Computed values

Compound, Symmetry, Case, Theory, Result, expt.
HfNiGeSi, P21/m, "(010) surface, 3.7 Å film", PBE, "near-Fermi-level density of states (DOS, window half-width ≈ 0.2 eV) 0.758 states/eV per atom", -
AlB7N8, "Cm, no. 8", -, PBE0, calculated largest energy gap near the Fermi level 5.742 eV; calculated ε(lowest unoccupied) − ε(highest occupied) 5.742 eV, -
wurtzite beryllium oxide(10-10) slab, -, slab thickness = 4.7 Å, PBE0@PBE, conduction band minimum below the vacuum level 0.8 eV, BeO (P63mc): electron affinity = 1.5 eV
MoSiSn(0001) slab, "P3212, no. 153", slab thickness = 4.7 Å, HSE03, calculated energy band gap 0.0 eV, -